Calculated properties

DFT (PBEsol) gives skutterudite Ru4BaSb12 a near-Fermi-level density of states (DOS, window half-width ≈ 0.4 eV) of 0.632 states/eV per atom.
DFT (PBEsol) gives Li3ZnAg3 (Amm2) (remark: doubtful: it relaxed to a cell whose proportions differ from the given one's by over 8%) a near-Fermi-level density of states (DOS, window half-width ≈ 0.4 eV) of 0.296 states/eV per atom and an energy of mixing ΔE_mix (reference states: Li4Ag3 and Zn4Ag3, both in space group I4/mmm) of -44.43 meV atom⁻¹.